First-principles data

When Sr(N3)F (P21/m) is calculated with r2SCAN shifted to the HSE06 gap, the Abbe value is 34. We ran r2SCAN+rVV10 shifted to the HSE06 gap on C3H3NO2S2 (P21/c, no. 14) and found that its Abbe value is 8.0. When C16H8O3 (P-1, no. 2) is calculated with r2SCAN+rVV10 shifted to the HSE06 gap, the Abbe value is 4.2. When ZnCl6 (P-1, no. 2) is calculated with r2SCAN+rVV10 shifted to the HSE06 gap, the Abbe value is 19. When KMgBe2F8 (P-1, no. 2) is calculated with r2SCAN shifted to the HSE06 gap, the Abbe value is 8.9. We ran r2SCAN+rVV10 shifted to the HSE06 gap on C10H8N4O2 (P-1, no. 2) and found that its Abbe value is 5.9. We ran r2SCAN+rVV10 shifted to the HSE06 gap on gold difluoride (AuF2) (Immm, no. 71) and found that its Abbe value is 3.1. We ran r2SCAN+rVV10 shifted to the HSE06 gap on C10H12N2OS2 (P-1, no. 2) and found that its Abbe value is 7.5. When C12N2F10 (C2/c, no. 15) is calculated with r2SCAN+rVV10 shifted to the HSE06 gap, the Abbe value is 5.5. When C7H9N3O2 (P-1, no. 2) is calculated with r2SCAN+rVV10 shifted to the HSE06 gap, the Abbe value is 13. When K2RaBr6 (P-1) is calculated with r2SCAN+rVV10 shifted to the HSE06 gap, the Abbe value is 5.9. When C19H15ClN2O (P-1) is calculated with r2SCAN+rVV10 shifted to the HSE06 gap, the Abbe value is 6.9. We ran r2SCAN+rVV10 shifted to the HSE06 gap on RbBr6Cl (P1, no. 1) and found that its Abbe value is 7.4. When C11H12N4S2 (P-1, no. 2) is calculated with r2SCAN+rVV10 shifted to the HSE06 gap, the Abbe value is 6.2. When C10H15ClN4OSZn (P-1, no. 2) is calculated with r2SCAN+rVV10 shifted to the HSE06 gap, the Abbe value is 4.7. We ran r2SCAN+rVV10 shifted to the HSE06 gap on FrSeO2Cl (P21/m, no. 11) and found that its Abbe value is 9.0.